We ran r²SCAN on monoclinic LaYMgO4 [P21/c] and found that its computed minimum direct energy gap is 4.00 eV. We ran r²SCAN on GdIn2O4 [P21/m] and found that its density ρ is 7.19 g cm⁻³, its formation energy with respect to competing phases is 54 meV per atom, its cohesive energy Ec is 5.27 eV/atom and its total DOS at the Fermi energy is 0.05 per eV per atom.